Simulation summary

BaMnPtO6 in P312, trigonal was studied in PBEsol (remark: doubtful: the moment doesn't fit the electron count, so bands are partly filled on this k-mesh), where its largest atomic spin magnetic moment equals 1.705 μ_B.